Calculations on AlMe2Cl adsorbed on bare α-quartz SiO2(0001), closed by siloxane bridges (molecular adsorption, coverage 0.70 nm⁻²) with CCSD(T)-corrected RPA+rSE//r2SCAN+rVV10 (remark: not checked against measurements; counts from the monomer, though the vapour can be largely dimers) yield an E_ads (negative for stable adsorption) of -0.52 eV.